{"compound": "tetragonal (P42/nmc) Hf0.5Zr0.5O2 with La on 12.5% of the cation sites and compensating vacancies on 3.12% of the O sites", "system": "clamped to the polar phase's (111) plane at -2% biaxial strain, in its own lowest orientation, one quasi-random Hf14Zr14La4O62 cell", "method": "r²SCAN+rVV10", "remark": "the tetragonal cell is distorted, and is tetragonal only on average", "mean interatomic distance from La to its bonded neighbors [Å]": 2.443}